First-principles data

crystal & system & functional & remark & Ti 2p3/2 core-electron binding energy (CEBE) from the Fermi level, with one-line calibration to experiment [eV] & Ti 2p XPS peak shift on the binding-energy scale, measured from the mean position inside the defect-free electrode [eV] \\
\hline
monoclinic HfO$_{2}$(001) sandwiched between Ti$_{3}$AlC(001) electrodes & Ti atom (bonded to 2 C at 2.19 to 2.21 Å, 3 Al at 2.64 to 2.93 Å and 1 Hf at 3.23 Å; bonded to the added C; in the electrode's outer plane) at C on O's site (1.5 Å outside the electrode's outer plane) in a stack & LAK ΔSCF on r2SCAN geometries & atoms' shifts narrowly missed their lab check; one small model of the interface; atoms move off their sites; the stack's own moments are left out & 454.36 & 0.25 \\